formula & symmetry & functional & result \\
\hline
Ti3PdC & I4/mcm & DFT (r2SCAN) & mean Bader basin volume V_Bader of Ti 10.3 Å³; mean Bader basin volume V_Bader of Pd 26.6 Å³; mean Bader basin volume V_Bader of C 13.6 Å³ \\
Li3 Mg2 Np1 S6 & C2/m & DFT (r2SCAN) & mean Bader basin volume V_Bader of Li 3.7 Å³; mean Bader basin volume V_Bader of Mg 5.7 Å³; mean Bader basin volume V_Bader of Np 17.4 Å³; mean Bader basin volume V_Bader of S 30.0 Å³ \\
Li3 Mo1 O8 P2 & C2/m & r2SCAN+U & mean Bader basin volume V_Bader of Li 3.2 Å³; mean Bader basin volume V_Bader of Mo 12.4 Å³; mean Bader basin volume V_Bader of P 2.8 Å³; mean Bader basin volume V_Bader of O 14.2 Å³ \\
Ca1 Ga1 Zn11 & C2/m & DFT (r2SCAN) & mean Bader basin volume V_Bader of Ca 13.8 Å³; mean Bader basin volume V_Bader of Zn 15.6 Å³; mean Bader basin volume V_Bader of Ga 17.1 Å³ \\
Ac1 Na2 Pu1 Se4 & P2/m & r2SCAN+rVV10 & mean Bader basin volume V_Bader of Na 9.9 Å³; mean Bader basin volume V_Bader of Ac 25.2 Å³; mean Bader basin volume V_Bader of Pu 22.1 Å³; mean Bader basin volume V_Bader of Se 39.7 Å³ \\
B2 La2 N2 Rh1 Ru1 & P-4m2 & DFT (r2SCAN) & mean Bader basin volume V_Bader of La 19.1 Å³; mean Bader basin volume V_Bader of Ru 16.1 Å³; mean Bader basin volume V_Bader of Rh 16.2 Å³; mean Bader basin volume V_Bader of B 5.8 Å³; mean Bader basin volume V_Bader of N 15.1 Å³ \\
In3 Rh4 Y2 & Cmce & DFT (r2SCAN) & mean Bader basin volume V_Bader of Y 15.8 Å³; mean Bader basin volume V_Bader of Rh 21.6 Å³; mean Bader basin volume V_Bader of In 19.1 Å³ \\
O4 Po1 Pu1 & I4_1/amd & r2SCAN+U & mean Bader basin volume V_Bader of Pu 15.4 Å³; mean Bader basin volume V_Bader of Po 14.8 Å³; mean Bader basin volume V_Bader of O 12.4 Å³ \\
Al1 Mo4 Se8 & F-43m & DFT (r2SCAN) & mean Bader basin volume V_Bader of Al 6.5 Å³; mean Bader basin volume V_Bader of Mo 14.2 Å³; mean Bader basin volume V_Bader of Se 25.7 Å³ \\
Ga3 Zn3 Zr2 & Pmmm & DFT (r2SCAN) & mean Bader basin volume V_Bader of Zr 14.7 Å³; mean Bader basin volume V_Bader of Zn 15.9 Å³; mean Bader basin volume V_Bader of Ga 18.0 Å³ \\
1T-SnSe2 & P-3m1 & r2SCAN+rVV10 & mean Bader basin volume V_Bader of Sn 16.7 Å³; mean Bader basin volume V_Bader of Se 31.2 Å³ \\
CaLaTiO4 & Aem2 & r2SCAN+U & mean Bader basin volume V_Bader of Ca 12.3 Å³; mean Bader basin volume V_Bader of La 18.6 Å³; mean Bader basin volume V_Bader of Ti 7.6 Å³; mean Bader basin volume V_Bader of O 14.0 Å³ \\